DFT results

## monoclinic NiGa2S4 [C2/m, monoclinic], neutral gallium vacancy defect, 28-atom supercell, elemental reference states
MACE-MPA-0 (machine-learned potential) results
remark: doubtful: it includes the strain energy of another functional's geometry
formation energy: 1.84 eV

## rhombohedral Mg5Pb [R32, rhombohedral], neutral lead vacancy defect, in the magnesium-rich limit, using a cell of 24 atoms
PBEsol results
formation energy: 0.79 eV

## triclinic HfSnGe2Si2N8 [P1, triclinic], neutral silicon vacancy defect (site 2 of 2), 28-atom supercell, elemental reference states
PBEsol results
formation energy: 9.33 eV

## GaBNSb [P3m1], neutral Ga-on-Sb antisite, 36-atom cell, from the pure elements
PET-OMat-S (machine-learned potential) results
formation energy: -0.17 eV

## hexagonal ScInO3 [P63/mmc, hexagonal], neutral native scandium interstitial, 30-atom supercell, elemental reference states
SCAN results
remark: doubtful: it includes the strain energy of another functional's geometry
formation energy: 1.32 eV

## tetragonal CsAuCl3 perovskite, neutral gold vacancy defect (2-fold site), 30-atom supercell, elemental reference states
PBEsol results
formation energy: 1.00 eV

## beta-NiH, neutral hydrogen vacancy defect, in the hydrogen-rich limit, using a cell of 32 atoms
r²SCAN+rVV10 results
remark: doubtful: it includes the strain energy of another functional's geometry
formation energy: 0.24 eV

## Ruddlesden–Popper Ba3Zr2O7, neutral oxygen vacancy defect (site 2 of 3), 24-atom supercell, elemental reference states
PBE results
formation energy: 6.26 eV